DFT results

Task: estimate the r²SCAN shifted to the HSE06 gap + SOC result for BiCl3 (P-31m).
Answer: direct absorption onset at α = 1 μm⁻¹ 3.11 eV, calculated energy difference ΔE (absorption onset minus band gap) 0.10 eV, direct absorption onset at α = 10 μm⁻¹ 3.47 eV, absorption coefficient at 589 nm from direct transitions 0.00 per μm and maximum theoretical PV efficiency for a 0.5-micrometer-thick absorber (direct absorption only) 3.5 %

Q: What does r²SCAN shifted to the HSE06 gap give for monoclinic Zr2ON2 (Cm)?
A: The direct absorption onset at α = 1 μm⁻¹ is 2.98 eV, the calculated energy difference ΔE (absorption onset minus band gap) is 0.30 eV, the direct absorption onset at α = 10 μm⁻¹ is 3.60 eV, the absorption coefficient at 589 nm from direct transitions is 0.00 per μm and the maximum theoretical PV efficiency for a 0.5-micrometer-thick absorber (direct absorption only) is 4.3 %.

Task: estimate the r²SCAN+rVV10 shifted to the HSE06 gap result for monoclinic Fr3RhCl6 (C2/m).
Answer: direct absorption onset at α = 1 μm⁻¹ 3.75 eV, calculated energy difference ΔE (absorption onset minus band gap) 0.17 eV, direct absorption onset at α = 10 μm⁻¹ 5.00 eV, absorption coefficient at 589 nm from direct transitions 0.00 per μm and maximum theoretical PV efficiency for a 0.5-micrometer-thick absorber (direct absorption only) 0.4 %

Q: What does r²SCAN shifted to the HSE06 gap + SOC give for tetragonal AgBiMo2O8 (I-4m2)?
A: The direct absorption onset at α = 1 μm⁻¹ is 3.08 eV, the calculated energy difference ΔE (absorption onset minus band gap) is 0.09 eV, the direct absorption onset at α = 10 μm⁻¹ is 4.79 eV, the absorption coefficient at 589 nm from direct transitions is 0.00 per μm and the maximum theoretical PV efficiency for a 0.5-micrometer-thick absorber (direct absorption only) is 3.4 %.

Task: estimate the r²SCAN shifted to the HSE06 gap result for Cu3MgV4O14 (P1).
Answer: direct absorption onset at α = 1 μm⁻¹ 3.66 eV, calculated energy difference ΔE (absorption onset minus band gap) 0.17 eV, direct absorption onset at α = 10 μm⁻¹ 3.86 eV, absorption coefficient at 589 nm from direct transitions 0.00 per μm and maximum theoretical PV efficiency for a 0.5-micrometer-thick absorber (direct absorption only) 0.6 %

Q: What does r²SCAN shifted to the HSE06 gap give for weberite Ca2Sb2O7?
A: The direct absorption onset at α = 1 μm⁻¹ is 4.29 eV, the calculated energy difference ΔE (absorption onset minus band gap) is 0.51 eV, the direct absorption onset at α = 10 μm⁻¹ is 5.74 eV, the absorption coefficient at 589 nm from direct transitions is 0.00 per μm and the maximum theoretical PV efficiency for a 0.5-micrometer-thick absorber (direct absorption only) is 0.0 %.

Task: estimate the r²SCAN shifted to the HSE06 gap result for hexagonal Tl3Ga9O2S13 (P-6).
Answer: direct absorption onset at α = 1 μm⁻¹ 3.24 eV, calculated energy difference ΔE (absorption onset minus band gap) 0.24 eV, direct absorption onset at α = 10 μm⁻¹ 3.99 eV, absorption coefficient at 589 nm from direct transitions 0.00 per μm and maximum theoretical PV efficiency for a 0.5-micrometer-thick absorber (direct absorption only) 2.8 %

Task: estimate the r²SCAN+U shifted to the HSE06 gap result for tetragonal CoFeAlO4 (P4122).
Answer: direct absorption onset at α = 1 μm⁻¹ 3.49 eV, calculated energy difference ΔE (absorption onset minus band gap) 0.93 eV, direct absorption onset at α = 10 μm⁻¹ 3.85 eV, absorption coefficient at 589 nm from direct transitions 0.00 per μm and maximum theoretical PV efficiency for a 0.5-micrometer-thick absorber (direct absorption only) 1.0 %

Q: What does r²SCAN shifted to the HSE06 gap give for monoclinic KLaP2S6 (P21/c)?
A: The direct absorption onset at α = 1 μm⁻¹ is 4.01 eV, the calculated energy difference ΔE (absorption onset minus band gap) is 0.06 eV, the direct absorption onset at α = 10 μm⁻¹ is 4.21 eV, the absorption coefficient at 589 nm from direct transitions is 0.00 per μm and the maximum theoretical PV efficiency for a 0.5-micrometer-thick absorber (direct absorption only) is 0.0 %.

Q: What does r²SCAN+rVV10 shifted to the HSE06 gap give for CuSeO3 (P21/m)?
A: The direct absorption onset at α = 1 μm⁻¹ is 3.82 eV, the calculated energy difference ΔE (absorption onset minus band gap) is 0.51 eV, the direct absorption onset at α = 10 μm⁻¹ is 3.88 eV, the absorption coefficient at 589 nm from direct transitions is 0.00 per μm and the maximum theoretical PV efficiency for a 0.5-micrometer-thick absorber (direct absorption only) is 0.4 %.

Q: What does r²SCAN+rVV10 shifted to the HSE06 gap give for triclinic PtC10N2H8Cl4 (P-1)?
A: The direct absorption onset at α = 1 μm⁻¹ is 3.75 eV, the calculated energy difference ΔE (absorption onset minus band gap) is 0.25 eV, the direct absorption onset at α = 10 μm⁻¹ is 4.04 eV, the absorption coefficient at 589 nm from direct transitions is 0.00 per μm and the maximum theoretical PV efficiency for a 0.5-micrometer-thick absorber (direct absorption only) is 0.5 %.

Q: What does r²SCAN shifted to the HSE06 gap give for rhombohedral K2Pu(BO3)2 (R-3m)?
A: The direct absorption onset at α = 1 μm⁻¹ is 3.29 eV, the calculated energy difference ΔE (absorption onset minus band gap) is 0.52 eV, the direct absorption onset at α = 10 μm⁻¹ is 5.42 eV, the absorption coefficient at 589 nm from direct transitions is 0.00 per μm and the maximum theoretical PV efficiency for a 0.5-micrometer-thick absorber (direct absorption only) is 2.1 %.

Q: What does r²SCAN+rVV10 shifted to the HSE06 gap give for rhombohedral RbGaAl2Cl8 (R-3)?
A: The direct absorption onset at α = 1 μm⁻¹ is 5.48 eV, the calculated energy difference ΔE (absorption onset minus band gap) is 0.05 eV, the direct absorption onset at α = 10 μm⁻¹ is 5.75 eV, the absorption coefficient at 589 nm from direct transitions is 0.00 per μm and the maximum theoretical PV efficiency for a 0.5-micrometer-thick absorber (direct absorption only) is 0.0 %.

Q: What does r²SCAN+rVV10 shifted to the HSE06 gap give for triclinic C15H12N4O (P-1)?
A: The direct absorption onset at α = 1 μm⁻¹ is 3.24 eV, the calculated energy difference ΔE (absorption onset minus band gap) is 0.03 eV, the direct absorption onset at α = 10 μm⁻¹ is 3.68 eV, the absorption coefficient at 589 nm from direct transitions is 0.00 per μm and the maximum theoretical PV efficiency for a 0.5-micrometer-thick absorber (direct absorption only) is 2.6 %.

Q: What does r²SCAN+rVV10 shifted to the HSE06 gap give for orthorhombic C16H18O2 (Fdd2)?
A: The direct absorption onset at α = 1 μm⁻¹ is 4.33 eV, the calculated energy difference ΔE (absorption onset minus band gap) is 0.03 eV, the direct absorption onset at α = 10 μm⁻¹ is 4.34 eV, the absorption coefficient at 589 nm from direct transitions is 0.00 per μm and the maximum theoretical PV efficiency for a 0.5-micrometer-thick absorber (direct absorption only) is 0.0 %.

Task: estimate the r²SCAN+U shifted to the HSE06 gap result for VP4O12 (C2/m).
Answer: direct absorption onset at α = 1 μm⁻¹ 3.33 eV, calculated energy difference ΔE (absorption onset minus band gap) 0.37 eV, direct absorption onset at α = 10 μm⁻¹ 3.41 eV, absorption coefficient at 589 nm from direct transitions 0.00 per μm and maximum theoretical PV efficiency for a 0.5-micrometer-thick absorber (direct absorption only) 2.4 %